Calculated properties

We ran a mean-field microkinetic model on r2SCAN+rVV10//rev-vdW-DF2 (worse than guessing on published processes) on thermal ALD of Cu on Cu(111) from Cu(P(CH3)3)(acac), then Si2H6 (doses: 10 Pa for 2 s then 100 Pa for 10 s, with 5 s purges, acac: acetylacetonate) (remark: this model missed its lab check; the model has no sink for the precursor's carbon, so any that stays limits growth; no growth of Cu, with solid SiO2 favoured; that may be false, as this functional puts deposition too far uphill; not yet steady; a gap in growth may be false, as a full layer can jam in the model) and found that its net Cu growth per cycle at 200 °C is 0.00 atoms/nm².